First-principles data

The neutral Se vacancy (site 1 of 4) in Hf3TaS4Se4 in Cm (24-atom cell) was studied in rVV10, where its average DOS within approximately ±0.4 eV of the Fermi level equals 0.399 states/eV per atom.

Within PBEsol, a (110)-oriented Cr5Al surface in P4/mmm (6.1 Å film) (remark: doubtful) is found to have a work function of 4.87 eV.

Within HSE06+D3, TiCl2 in Fmm2 is found to have a calculated E_gap of 1.30 eV.

TiTa5Al2C4 in P3m1 was studied in r2SCAN+rVV10, where its average DOS within approximately ±0.4 eV of the Fermi level equals 0.269 states/eV per atom.

a (010)-oriented Ba5SnS6 surface in C2/m (6.6 Å film) was studied in HSE06, where its conduction band minimum below the vacuum level equals 1.63 eV.

A thin film exposing the (101) face of Sc5Cu4Al (about 13 Å thick ({510} on the underlying cubic axes), with Au for the outermost Cu) was studied in HSE06, where its average DOS within approximately ±0.2 eV of the Fermi level equals 0.497 states/eV per atom, its spin polarization around the Fermi energy equals 0.83 % and its largest single-site spin moment (m_max) equals 0.244 Bohr magnetons.

Within HSE06, a neutral Al-on-Ga antisite in GaAlBN3 in Cmc21 (24-atom cell) is found to have a calculated largest energy gap near the Fermi level of 5.264 eV and a calculated ε(lowest unoccupied) − ε(highest occupied) of 5.264 eV.

a (001)-oriented NaMoF6 surface in Fm-3m (12.5 Å film) was studied in SCAN+rVV10 (remark: doubtful: it includes the strain energy of another functional's geometry), where its surface energy σ equals 0.04 J m⁻².